Computed values

| Formula | Space group | Method | Result |
|---|---|---|---|
| Ga$_{3}$AlN$_{3}$Sb | Cm | HSE06 | E$_{form}$ -0.2 eV atom⁻¹ |
| Mg$_{2}$In$_{3}$ | R$\bar{3}$m | PBEsol | bulk modulus B$_{0}$ 45 GPa |